Co substituting for Si at the (101) twin boundary in C54 TiSi2, substituting for Si 2.1 Å from the boundary plane, one solute atom per 0.80 nm², with a the shortest axis and c the longest
functional: r²SCAN
remark: not checked against measurements
segregation energy E_seg (zero: solute substituting in bulk TiSi2, negative: bound): -0.20 eV

W_Ti at the coincidence-site interface between C54 TiSi2(001) and bcc-Ta(110), 1 solute atom per 1.18 nm², 6:15 surface cell match, 10.7° rotation, Ta strained by 1.6% and 0.2%, a < b < c setting
functional: RPBE
remark: not checked against measurements; an idealized interface, with no sites tried inside the Ta
min E_seg vs. substitutional solute in bulk TiSi2 (E_seg < 0: segregation favored): -0.10 eV

sulfur substituted on a Si site at the CSL interface between C54-type TiSi2(001) and N-terminated TiN(111), Si-site substitution at 2.8 Å from the interface plane, 1.38 nm² of interface per solute atom, supercell of 7:19 surface unit cells, rotated 4.2°, strain on TiN -3.1% and -3.6%, cell setting with a shortest and c longest
functional: r²SCAN
remark: not checked against measurements; an idealized interface, with no sites tried inside the TiN
segregation energy E_seg (zero: solute substituting in bulk TiSi2, negative: bound): -0.65 eV

Mn_Si substitutional defect at the coherent heterointerface of C54 TiSi2(001) and α-quartz SiO2(0001) (O-terminated), Si-site substitution at 1.3 Å from the interface plane, 0.59 nm² of interface per solute atom, supercell of 1:1 surface unit cells, rotated 0.1°, strain on SiO2 -2.9% and -3.4%, cell setting with a shortest and c longest
functional: r²SCAN
remark: not checked against measurements; an idealized interface, with no sites tried inside the SiO2
segregation energy E_seg (zero: solute substituting in bulk TiSi2, negative: bound): -1.19 eV

substitutional Mg_Ti at the coincidence-site interface of C54-structure TiSi2(001) with 3C-SiC(111) terminated by Si, Ti-site substitution at 0.8 Å from the interface plane, 0.59 nm² of interface per solute atom, supercell of 3:7 surface unit cells, rotated 10.7°, strain on SiC 1.6% and 1%, cell setting with a shortest and c longest
functional: r²SCAN
remark: not checked against measurements; an idealized interface, with no sites tried inside the SiC
segregation energy E_seg (zero: solute substituting in bulk TiSi2, negative: bound): -1.23 eV